First-principles data

compound, symmetry, system, method, remark, result
Ba₂La₂Bi₃, #199, (211) slab, "PET-MAD, on structures that it relaxed and DFT didn't", "on the second side of (211), with the saddle 0.81 eV below the gas", activation energy for dissociative chemisorption of N₂(g) (ML potential energies and geometries) 0.00 eV
Zn₃₅PtTe₃₆, #25, -, r2SCAN+rVV10, -, D_calc 5.82 g/cm³; energy relative to competing phases 28 meV per atom; cohesive energy (E_coh) 2.66 eV/atom; electronic DOS g(EF) 0.08 per eV per atom
Zr₃TeO₈, #14, -, r2SCAN, -, formation enthalpy -3.1 eV/atom
Li₂HgAl₂S₅, #20, -, r2SCAN, -, K0 51 GPa
CaTbAlTe₄, #62, (121) slab, r2SCAN+rVV10, perhaps lowered by a distortion, specific surface energy 0.6 J m⁻²
CaTh(PO₄)₂, #59, -, HSE06, -, theoretical band-gap energy 7.3 eV
Al2CS, Pna21, -, r2SCAN+rVV10, -, D_calc 2.68 g/cm³; energy relative to competing phases -35 meV per atom; cohesive energy (E_coh) 5.30 eV/atom
Ba3BiO5, P21, -, HSE06, -, theoretical minimum vertical gap between the valence and conduction bands 2.00 eV; theoretical band gap with SOC 1.22 eV
Cu₂InAlTe₄, #82, -, HSE06, -, theoretical minimum vertical gap between the valence and conduction bands 1.55 eV; theoretical band gap with SOC 1.31 eV
FeGe16Si6O44(PO4), C2, -, HSEsol, -, cell volume per atom 13 Å³/atom
CaMgMo₆S₈, #1, -, "r2SCAN's bands and phonons, by Fröhlich's formula", -, "larger of the electron and hole Fröhlich coupling constants, using r2SCAN phonons 0.7"
GdGaAl22Ge6O48, P1, -, r2SCAN, -, shear modulus 102 GPa; E-modulus 259 GPa
PKU-5 (Al4B6O15), -, -, r2SCAN+rVV10, -, D_calc 2.83 g/cm³; energy relative to competing phases 11 meV per atom; cohesive energy (E_coh) 6.71 eV/atom
WIr₂, #62, -, r2SCAN, -, cell volume per atom 15 Å³/atom
Sr₇ZnMn₁₆F₄₈, #157, -, r2SCAN, the magnetic order is undecided, highest magnetic moment on any atom 4.25 μB; magnetic polarization J 0.43 T; ferromagnetic stabilization energy relative to the lowest competing magnetic order 0.0 meV per magnetic atom
Li2Nb3Ga7O2, Pmma, -, r2SCAN, -, magnetization M 0.0 Bohr magnetons per atom
Ti2TaGa2C2, P-3m1, "(0001) surface, sites: 2", "RPA, on RPBE's structures", -, RPA adsorption energy of CO -0.06 eV
Ca₂GaSi₃, #44, -, r2SCAN, -, cell volume per atom 21 Å³/atom
antiperovskite Co₃ZnC, -, -, r2SCAN, -, shear modulus 93 GPa; E-modulus 243 GPa
Sr4GeTe2, I-42d, -, r2SCAN+rVV10, -, theoretical band-gap energy 1.3 eV
MgGa₂SnN₄, #121, -, HSE06, -, theoretical band-gap energy 2.4 eV
Tb7FeI12, R-3, -, r2SCAN+rVV10, -, shear modulus 14 GPa; E-modulus 35 GPa
MgZn4Te5, I-4, -, a fit to the RPA's screening (on r2SCAN's bands), -, range-separation parameter μ 1.15 Å⁻¹
Rb₃GdSc₂O₆, #122, -, HSE06, -, theoretical band-gap energy 4.6 eV